Ta4CoSi (I422), -0.8% uniaxial strain along [110] by HSE03+SOC => density of states within about 0.2 eV of the Fermi level 0.721 states/eV per atom, energy relative to the unstrained cell 1.040 meV/atom, uniaxial stress, positive in tension -2.627 GPa